First-principles data

* CuRb2Sb [Cmcm]: HSE06 theoretical energy band gap 1.69 eV
* NbNiSi [Pnma]: r2SCAN shear modulus μ 104.1 GPa, elastic modulus 270 GPa
* Mn2NCl [Pna2_1]: r2SCAN+rVV10 mean atomic volume 16.9 Å^3/atom
* HfRhAu [P4/nmm]: r2SCAN magnetic moment 0.00 μB/atom
* Ni4BeAs [P-6]: r2SCAN mean atomic volume 10.7 Å^3/atom
* ThMnI6 [R3]: r2SCAN+U+rVV10 mass per unit volume 5.28 g cm⁻³, energy relative to the most stable decomposition products 17 meV per atom
* Cd3B2O4F4 [C2]: HSE06 theoretical smallest valence-to-conduction band separation at the same k-point 4.70 eV
* Lu2BeO4 [Fddd]: r2SCAN mass per unit volume 8.63 g cm⁻³, energy relative to the most stable decomposition products 146 meV per atom, cohesive energy (E_coh) 6.87 eV per atom